second intermediate in the aqueous cleavage of the Si-Si bond of SiH-Si at a corner of a ten-atom cage cut from silicon and capped with H, as on a (111) face (a cluster model of silicon) by NH2O⁻, 3 further explicit waters, etchant at 1 mol/L, associative path; at this point: with the bond broken and a new group on the center
functional: B3LYP-D4/C-PCM
r(Si–Si_leaving): 3.412 Å
new Si–O bond length: 1.703 Å
bond angle between the newly attached and departing groups: 79 degrees

the transition state in the aqueous cleavage of the Si-Si bond of SiH(OH)2-SiH3 (a cluster model of silicon) by acid hydrolysis with H3O⁺, 3 further explicit waters, etchant at 1 mol/L, direct path with no adduct; at this point: Si-O forms, Si-Si breaks and 3 H transfers
functional: B3LYP-D4/C-PCM
r(Si–Si_leaving): 3.213 Å
absolute value of the imaginary frequency: 131 cm-1
r(Si–O, forming): 1.691 Å
∠(incoming group···central atom–leaving group): 180 degrees

third intermediate in the aqueous cleavage of the Si-Si bond of SiF3-Si(GeH3)3 (a cluster model of SiGe) by OH⁻, 3 further explicit waters, etchant at 1 mol/L, associative path; at this point: with the bond broken and a new group on the center
functional: B3LYP-D4/C-PCM
r(Si–Si_leaving): 4.172 Å

Int2 of Si-Si bond breaking in Si(OH)3-SiH2F by HF2⁻ in aqueous solution (cluster model of silicon), 3 further explicit waters, etchant at 1 mol/L, associative path; at this point: with the bond broken and a new group on the center
functional: B3LYP-D4/C-PCM
r(Si–Si_leaving): 4.132 Å
new Si–F bond length: 1.614 Å
bond angle between the newly attached and departing groups: 149 degrees

intermediate in the aqueous oxidation of the Si-Si bond of SiH(SiH3)(OH)-SiH3 (a cluster model of silicon) by peracetic acid with HF, 3 further explicit waters, etchant at 1 mol/L, its parts already together, multistep oxidation; at this point: adduct
functional: B3LYP-D4/C-PCM
r(Si–Si_leaving): 2.347 Å

transition state 2 in the aqueous-phase scission of the Si-Si bond of SiF3-SiH2F, a cluster model of Si, by HF, 3 further explicit waters, etchant at 1 mol/L, associative path; at this point: Si-Si breaks and H transfer
functional: B3LYP-D4/C-PCM
r(Si–Si_leaving): 3.045 Å
absolute value of the imaginary frequency: 267 cm-1

the transition state in the aqueous oxidation of the Si-Si bond of Si(OH)2-Si on an edge of a ten-atom cage cut from silicon and capped with H, as on a (100) face (a cluster model of silicon) by ClO⁻, 3 further explicit waters, etchant at 1 mol/L, one-step oxidation; at this point: 2 Si-O bonds form, Si-Si breaks and O-Cl breaks
functional: B3LYP-D4/C-PCM
r(Si–Si_leaving): 2.363 Å
absolute value of the imaginary frequency: 134 cm-1
r(Si–O, forming): 2.298 Å
∠(incoming group···central atom–leaving group): 78 degrees

third transition state in the aqueous cleavage of the Si-Si bond of Si(OH)F-Si on an edge of a ten-atom cage cut from silicon and capped with H, as on a (100) face (a cluster model of silicon) by OH⁻ with N(CH3)4⁺, 3 further explicit waters, etchant at 1 mol/L, its parts already together, associative path; at this point: H transfer
functional: B3LYP-D4/C-PCM
r(Si–Si_leaving): 4.220 Å
absolute value of the imaginary frequency: 1019 cm-1

third transition state in the aqueous cleavage of the Si-Si bond of SiHF-Si on an edge of a ten-atom cage cut from silicon and capped with H, as on a (100) face (a cluster model of silicon) by NH2O⁻, 3 further explicit waters, etchant at 1 mol/L, associative path; at this point: Si-Si breaks
functional: B3LYP-D4/C-PCM
r(Si–Si_leaving): 2.672 Å
absolute value of the imaginary frequency: 102 cm-1

transition state of the gas-phase oxidative addition TaHCp2 + Si2H6 → TaH(SiH3)2Cp2, on the singlet potential energy surface
functional: ωB97X-D3(BJ)
remark: spin-contaminated
Si···Si distance (breaking bond): 2.37 Å
Mayer bond order for the silicon–silicon bond being cleaved: 0.90
length of the shorter forming Ta–Si bond: 3.50 Å
Mayer bond order of the shorter Ta-Si bond being formed: 0.13
d(Ta-Si), longer forming bond: 3.52 Å
Mayer bond index of the longer forming Ta-Si bond: 0.11

transition state in the aqueous oxidation of the Si-Si bond of SiH2(SiH3)-SiH3 (a cluster model of silicon) by H2O2, no further explicit waters, etchant at 1 mol/L, one-step oxidation; at this point: 2 Si-O bonds form, Si-Si breaks and O-O breaks
functional: B3LYP-D4/C-PCM
r(Si–Si_leaving): 2.361 Å
absolute value of the imaginary frequency: 119 cm-1
r(Si–O, forming): 2.859 Å
∠(incoming group···central atom–leaving group): 48 degrees

third transition state in the aqueous cleavage of the Si-Si bond of SiHF2-SiH3 (a cluster model of silicon) by F⁻ with NH4⁺, 3 further explicit waters, etchant at 1 mol/L, its parts already together, associative path; at this point: 2 H transfers
functional: B3LYP-D4/C-PCM
r(Si–Si_leaving): 5.961 Å
absolute value of the imaginary frequency: 638 cm-1

second transition state in the aqueous oxidation of the Si-Si bond of SiF-Si at a corner of a ten-atom cage cut from silicon and capped with H, as on a (111) face (a cluster model of silicon) by HO2⁻, 3 further explicit waters, etchant at 1 mol/L, multistep oxidation; at this point: Si-O forms, Si-Si breaks, O-O breaks and H transfer
functional: B3LYP-D4/C-PCM
r(Si–Si_leaving): 2.452 Å
absolute value of the imaginary frequency: 297 cm-1
r(Si–O, forming): 2.406 Å
∠(incoming group···central atom–leaving group): 43 degrees